| Formula | Case | Theory | Remark | ε_vert(-1 → -2) − E_VBM of 4H-SiC [eV] | E(q = -2, geometry of q = -1) − E(q = -2, relaxed geometry) [eV] | ε_vert(-2 → -1) − E_VBM of 4H-SiC [eV] | E(q = -1, geometry of q = -2) − E(q = -1, relaxed geometry) [eV] | ΔQ (-1/-2) [amu^½ Å] |
|---|---|---|---|---|---|---|---|---|
| interstitial O near the interface of SiO2 with the ±c faces of 4H-SiC | 2.2 Å into the 4H-SiC from interface 2, the C face, (000-1), of 4H-SiC against SiO2, bonded to 3 Si at charge +2, bonded to 1 C + 2 Si at charge -2 | DFT-HSE06 | one site in one model; a metastable level; involves a charge that breaks a bond of the interface's own; this method missed its lab check | 3.60 | 0.63 | 2.31 | 0.65 | 1.5 |